r2SCAN+rVV10 gives a short-circuited Pt(001)/PbTiO3(001)/Pt(001) capacitor with a tetragonal P4mm film (17 cation planes thick, ending in TiO2, fcc Pt strained to fit the film, abrupt single-domain model, with Nb in place of all the outermost cations at its top interface, polarized toward the top interface, at the interface that the polarization points toward) (remark: not checked against measurements) a d_int (last cation plane of the film to first plane of the electrode) of 2.12 angstrom, a buckling of the interfacial electrode plane of 0.00 angstrom, a net Bader charge on the half of the electrode adjacent to the interface of -3.82 e/nm², a ⟨q_Bader⟩ of the film's outermost O atoms of -1.20 e and a maximum vertical offset Δz of the film's O from its outermost cations (positive toward the electrode) of -0.68 angstrom.
r2SCAN+rVV10 gives a short-circuited Ag(001)/BaTiO3(001)/Ag(001) capacitor with a tetragonal P4mm film (17 cation planes thick, ending in BaO, fcc Ag strained to fit the film, abrupt single-domain model, at the interface that the polarization points away from) (remark: not checked against measurements) a d_int (last cation plane of the film to first plane of the electrode) of 2.81 angstrom, a buckling of the interfacial electrode plane of 0.58 angstrom, a net Bader charge on the half of the electrode adjacent to the interface of 0.37 e/nm², a ⟨q_Bader⟩ of the film's outermost O atoms of -1.30 e and a maximum vertical offset Δz of the film's O from its outermost cations (positive toward the electrode) of 0.17 angstrom.
r2SCAN+rVV10 predicts that the short-circuited NiAl(001)/wz-AlN(0001)/NiAl(001) heterostructure with each electrode terminated by its Al plane (8 cation planes thick, CsCl-type NiAl strained to fit the film, abrupt single-domain model, at the interface that the polarization points away from) (remark: not checked against measurements; the electrode is strained by up to 6.0%) has a d_int (last cation plane of the film to first plane of the electrode) of 2.55 angstrom, a buckling of the interfacial electrode plane of 0.24 angstrom, a net Bader charge on the half of the electrode adjacent to the interface of 7.21 e/nm², a ⟨q_Bader⟩ of the film's outermost N atoms of -2.41 e and a maximum vertical offset Δz of the film's N from its outermost cations (positive toward the electrode) of 0.74 angstrom.
r2SCAN+rVV10 gives a ferroelectric Pca2_1 ZrO2(001) film sandwiched between Pt(111) electrodes under short-circuit conditions (8 cation planes thick, fcc Pt strained to fit the film, abrupt single-domain model, polarization counted from cubic fluorite, at the interface that the polarization points toward) (remark: not checked against measurements; the electrode is strained by up to 5.3%; an electrode reconstructed) a d_int (last cation plane of the film to first plane of the electrode) of 2.36 angstrom, a buckling of the interfacial electrode plane of 0.07 angstrom, a net Bader charge on the half of the electrode adjacent to the interface of -2.66 e/nm², a ⟨q_Bader⟩ of the film's outermost O atoms of -1.18 e and a maximum vertical offset Δz of the film's O from its outermost cations (positive toward the electrode) of 0.24 angstrom.
r2SCAN+rVV10 predicts that a wurtzite Al0.67Sc0.33N(0001) film sandwiched between two Al(111) electrodes under short-circuit boundary conditions (10 cation planes thick, ordered alloy with zigzag chains of the rarer cation, fcc Al strained to fit the film, abrupt single-domain model, at the interface that the polarization points toward) (remark: not checked against measurements; an electrode reconstructed) has a d_int (last cation plane of the film to first plane of the electrode) of 2.69 angstrom, a buckling of the interfacial electrode plane of 0.08 angstrom, a net Bader charge on the half of the electrode adjacent to the interface of -2.95 e/nm², a ⟨q_Bader⟩ of the film's outermost N atoms of -2.24 e and a maximum vertical offset Δz of the film's N from its outermost cations (positive toward the electrode) of -0.52 angstrom.
r2SCAN+rVV10 gives a wurtzite Al0.67Sc0.33N(0001) film sandwiched between two Pt(111) electrodes under short-circuit boundary conditions (8 cation planes thick, ordered alloy with zigzag chains of the rarer cation, fcc Pt strained to fit the film, abrupt single-domain model, with 1/3 N removed and 1/3 O added for each outermost cation at its top interface, polarized away from the top interface, at the interface that the polarization points toward) (remark: not checked against measurements) a d_int (last cation plane of the film to first plane of the electrode) of 2.42 angstrom, a buckling of the interfacial electrode plane of 0.09 angstrom, a net Bader charge on the half of the electrode adjacent to the interface of -5.25 e/nm², a ⟨q_Bader⟩ of the film's outermost N atoms of -2.18 e and a maximum vertical offset Δz of the film's N from its outermost cations (positive toward the electrode) of -0.47 angstrom.
r2SCAN+rVV10 gives a ferroelectric Pca2_1 Hf0.5Zr0.5O2(111) film sandwiched between Ru(0001) electrodes under short-circuit conditions (8 cation planes thick, ordered alloy, hcp Ru strained to fit the film, abrupt single-domain model, polarization counted from cubic fluorite, at the interface that the polarization points toward) (remark: not checked against measurements) a d_int (last cation plane of the film to first plane of the electrode) of 2.80 angstrom, a buckling of the interfacial electrode plane of 0.16 angstrom, a net Bader charge on the half of the electrode adjacent to the interface of -0.74 e/nm², a ⟨q_Bader⟩ of the film's outermost O atoms of -1.27 e and a maximum vertical offset Δz of the film's O from its outermost cations (positive toward the electrode) of 0.80 angstrom.
r2SCAN+rVV10 predicts that a shorted capacitor of tetragonal (P4mm) PbZr0.5Ti0.5O3 (001) between Al(001) electrodes (17 cation planes thick, ending in PbO, ordered alloy, fcc Al strained to fit the film, abrupt single-domain model, at the interface that the polarization points away from) (remark: not checked against measurements; an electrode reconstructed) has a d_int (last cation plane of the film to first plane of the electrode) of 2.73 angstrom, a buckling of the interfacial electrode plane of 0.90 angstrom, a net Bader charge on the half of the electrode adjacent to the interface of 4.69 e/nm², a ⟨q_Bader⟩ of the film's outermost O atoms of -1.51 e and a maximum vertical offset Δz of the film's O from its outermost cations (positive toward the electrode) of 0.61 angstrom.
r2SCAN+rVV10 gives a shorted capacitor of tetragonal (P4mm) BaTiO3 (001) between Rh(001) electrodes (17 cation planes thick, ending in TiO2, fcc Rh strained to fit the film, abrupt single-domain model, at the interface that the polarization points away from) (remark: not checked against measurements) a d_int (last cation plane of the film to first plane of the electrode) of 2.09 angstrom, a buckling of the interfacial electrode plane of 0.00 angstrom, a net Bader charge on the half of the electrode adjacent to the interface of 0.93 e/nm², a ⟨q_Bader⟩ of the film's outermost O atoms of -1.16 e and a maximum vertical offset Δz of the film's O from its outermost cations (positive toward the electrode) of 0.05 angstrom.
r2SCAN+rVV10 predicts that the short-circuited WSi2/o-HfO2/WSi2 heterostructure (polar Pca2_1 phase, Si-terminated electrodes, all layers (001)-oriented) (8 cation planes thick, tetragonal WSi2 strained to fit the film, abrupt single-domain model, polarization counted from cubic fluorite, at the interface that the polarization points away from) (remark: not checked against measurements) has a d_int (last cation plane of the film to first plane of the electrode) of 2.70 angstrom, a buckling of the interfacial electrode plane of 0.31 angstrom, a net Bader charge on the half of the electrode adjacent to the interface of 4.62 e/nm², a ⟨q_Bader⟩ of the film's outermost O atoms of -1.50 e and a maximum vertical offset Δz of the film's O from its outermost cations (positive toward the electrode) of 1.76 angstrom.
r2SCAN+rVV10 gives the short-circuited VN(111)/Pca2_1-HfO2(001)/VN(111) heterostructure with each electrode terminated by its V plane (8 cation planes thick, rock-salt VN strained to fit the film, abrupt single-domain model, polarization counted from cubic fluorite, at the interface that the polarization points away from) (remark: not checked against measurements) a d_int (last cation plane of the film to first plane of the electrode) of 2.77 angstrom, a buckling of the interfacial electrode plane of 0.27 angstrom, a net Bader charge on the half of the electrode adjacent to the interface of 4.69 e/nm², a ⟨q_Bader⟩ of the film's outermost O atoms of -1.34 e and a maximum vertical offset Δz of the film's O from its outermost cations (positive toward the electrode) of 1.72 angstrom.
r2SCAN+rVV10 predicts that the short-circuited TiN(111)/wz-Al0.67Sc0.33N(0001)/TiN(111) heterostructure with each electrode terminated by its Ti plane (t = 16 cation layers, cation-ordered alloy (minority species in zigzag chains), TiN (B1) strained to lattice-match the film, abrupt monodomain model, P directed toward this interface) (remark: not checked against measurements; the electrode is strained by up to 5.6%) has a d_int (last cation plane of the film to first plane of the electrode) of 2.60 angstrom, a buckling of the interfacial electrode plane of 0.22 angstrom, a net Bader charge on the half of the electrode adjacent to the interface of 0.01 e/nm², a ⟨q_Bader⟩ of the film's outermost N atoms of -2.23 e and a maximum vertical offset Δz of the film's N from its outermost cations (positive toward the electrode) of -0.50 angstrom.